First-principles data

NiTa2Te2O10 [P-1] was studied in r2SCAN+U, where its K/μ equals 1.27, its longitudinal speed of sound equals 4.59 km s⁻¹, its transverse elastic wave velocity vt equals 2.85 km s⁻¹, its average sound velocity equals 3.14 km s⁻¹, its Debye temperature equals 402 K and its glass limit of κ_lat equals 1.1 W/(m·K).
Ag2GaAlO4 [I-4] was studied in DFT (r2SCAN), where its K/μ equals 5.68, its longitudinal speed of sound equals 4.99 km s⁻¹, its transverse elastic wave velocity vt equals 1.88 km s⁻¹, its average sound velocity equals 2.14 km s⁻¹, its Debye temperature equals 270 K and its glass limit of κ_lat equals 0.88 W/(m·K).
Within r2SCAN+rVV10, YSnTe3 [C2/m] (remark: metallic, and in good metals electrons carry most of the heat) is found to have a K/μ of 3.24, a longitudinal speed of sound of 2.98 km s⁻¹, a transverse elastic wave velocity vt of 1.39 km s⁻¹, an average sound velocity of 1.57 km s⁻¹, a Debye temperature of 145 K and a glass limit of κ_lat of 0.31 W/(m·K).
Within DFT (r2SCAN), Tb2Mn3Si5 [P4/mnc] (remark: metallic, and in good metals electrons carry most of the heat) is found to have a K/μ of 1.17, a longitudinal speed of sound of 5.85 km s⁻¹, a transverse elastic wave velocity vt of 3.70 km s⁻¹, an average sound velocity of 4.07 km s⁻¹, a Debye temperature of 485 K and a glass limit of κ_lat of 1.2 W/(m·K).
KMgRhCl6 [P312] was studied in r2SCAN+rVV10, where its K/μ equals 2.12, its longitudinal speed of sound equals 3.79 km s⁻¹, its transverse elastic wave velocity vt equals 2.04 km s⁻¹, its average sound velocity equals 2.28 km s⁻¹, its Debye temperature equals 230 K and its glass limit of κ_lat equals 0.50 W/(m·K).
Within DFT (r2SCAN), VPd5 [Cmmm] (remark: metallic, and in good metals electrons carry most of the heat) is found to have a K/μ of 2.80, a longitudinal speed of sound of 4.96 km s⁻¹, a transverse elastic wave velocity vt of 2.44 km s⁻¹, an average sound velocity of 2.74 km s⁻¹, a Debye temperature of 333 K and a glass limit of κ_lat of 0.91 W/(m·K).
Within DFT (r2SCAN), NbCuZnAl [Pmmm] (remark: metallic, and in good metals electrons carry most of the heat) is found to have a K/μ of 1.77, a longitudinal speed of sound of 6.02 km s⁻¹, a transverse elastic wave velocity vt of 3.42 km s⁻¹, an average sound velocity of 3.80 km s⁻¹, a Debye temperature of 463 K and a glass limit of κ_lat of 1.2 W/(m·K).
Sc5NiPt4 [P4/mmm] was studied in DFT (r2SCAN) (remark: metallic, and in good metals electrons carry most of the heat), where its K/μ equals 3.13, its longitudinal speed of sound equals 4.47 km s⁻¹, its transverse elastic wave velocity vt equals 2.12 km s⁻¹, its average sound velocity equals 2.38 km s⁻¹, its Debye temperature equals 274 K and its glass limit of κ_lat equals 0.72 W/(m·K).